CaPdIn (space group Pnma) by r²SCAN -> solar absorptivity of a planar surface 36 %, plasmonic FOM (−Re ε/Im ε) at 633 nm 0.57, 633 nm reflectivity 60 %, light transmittance τv of a layer of thickness 10 nm under daylight illumination 34 %